First-principles data

We ran RPBE on a silicon dangling bond with two O back-bonds and one Si back-bond near the SiO2/Si(001) interface (model no. 2) (0.9 Å into the amorphous SiO2 from interface 1, total charge 0, reaction: Si-H + NH3 → Si-NH2 + H2) (remark: one path at one site in one model; not checked against measurements) and found that its energy of the initial state with respect to a lone neutral passivated site and a free NH3 molecule is 0.32 eV, its TS energy vs. isolated neutral passivated site + NH3(g) is 1.61 eV and its energy of the final configuration relative to an isolated uncharged passivated centre and one NH3 molecule in vacuum is 0.99 eV.
When a near-interface Si dangling bond backed by three N, Si3N4 on the polar faces of Al0.25Ga0.75N (1.0 Å into the amorphous Si3N4 from interface 2, the N face, (000-1), of Al0.25Ga0.75N against Si3N4, total charge 0, reaction: Si-H + NH3 → Si-NH2 + H2) is calculated with HSE06 (remark: one path at one site in one model; not checked against measurements), the energy of the initial state with respect to a lone neutral passivated site and a free NH3 molecule is 0.48 eV, the TS energy vs. isolated neutral passivated site + NH3(g) is 2.56 eV and the energy of the final configuration relative to an isolated uncharged passivated centre and one NH3 molecule in vacuum is 1.29 eV.